| crystal | symmetry | functional | result |
|---|---|---|---|
| tetragonal MgCdHg2Te4 | I-42m, no. 121 | r2SCAN meta-GGA | lattice parameter a 6.557 Å; c 13.02 Å |
| cubic MnRhCoGa | F-43m, no. 216 | DFT (PBEsol) | lattice parameter a 5.821 Å; mass per unit volume 9.650 g/cm3; mean distance to the closest neighbouring atom 2.520 Å; smallest interatomic separation 2.520 Å |